{"formula": "Bi3SrBa4O12", "sg": "Im-3m", "xc": "r2SCAN meta-GGA", "imaginary part of the interband dielectric function at 3 eV": 3.6, "imaginary part of the interband dielectric function at 5 eV": 1.4}
{"formula": "AlGa2Nb", "sg": "I-4m2", "xc": "r2SCAN meta-GGA", "formation energy per atom [eV atom⁻¹]": -0.42}
{"formula": "Ba2MgNpO6", "sg": "Fm-3m", "xc": "r2SCAN+U", "total magnetic moment per atom [Bohr magnetons per atom]": 0.00}
{"formula": "TlHgVO5", "sg": "C2/c", "xc": "r2SCAN meta-GGA", "energy separation ΔE to the next valence band [eV]": 0.25}
{"formula": "SnZn2Pt2RhY3", "sg": "Amm2", "xc": "r2SCAN meta-GGA", "reflectance (λ = 450 nm) [%]": 47, "reflectance (λ = 550 nm) [%]": 44, "reflectance (λ = 633 nm) [%]": 47, "reflectance (λ = 650 nm) [%]": 48}
{"formula": "Ni2FeW", "sg": "I4/mmm", "xc": "r2SCAN with spin–orbit coupling", "magnetocrystalline anisotropy constant [MJ/m³]": 8.35, "magnetocrystalline anisotropy energy [meV per magnetic atom]": 2.5, "magnetocrystalline anisotropy field μ₀H_A [T]": 49, "magnetic hardness parameter √(K/(μ₀M_s²))": 7.63, "theoretical (BH)_max [kJ/m³]": 36, "spin magnetization μ₀M [T]": 0.42}
{"formula": "Pu3CaCs2O12", "sg": "P-1", "xc": "r2SCAN meta-GGA", "convex hull distance ΔE_hull [meV atom⁻¹]": 22, "cohesive energy [eV atom⁻¹]": 5.21, "mass density [g/cm3]": 6.06, "formation energy E_f calculated with spin–orbit coupling (SOC) [eV atom⁻¹]": -2.673}
{"formula": "TcCuCa2O6", "sg": "P21/c", "xc": "r2SCAN+U", "convex hull distance ΔE_hull [meV atom⁻¹]": 26, "mass density [g/cm3]": 4.90}
{"formula": "Ga7AuY2", "sg": "P4mm", "xc": "r2SCAN meta-GGA", "NN Ga–Ga separation [Å]": 2.39, "NN Au–Ga separation [Å]": 2.45, "NN Y–Ga separation [Å]": 3.21}
{"formula": "C16H10N4O4", "sg": "P-1", "xc": "HSE06 hybrid DFT", "calculated minimum vertical gap between the valence and conduction bands [eV]": 4.09, "calculated fundamental gap including spin–orbit effects [eV]": 4.09}
{"formula": "InPtCoHf", "sg": "F-43m", "xc": "HSE06 hybrid DFT", "calculated bandgap [eV]": 0.00}
{"formula": "Sn4Sr4Ba3", "sg": "Immm", "xc": "r2SCAN meta-GGA", "atomic volume [A^3/atom]": 40.9}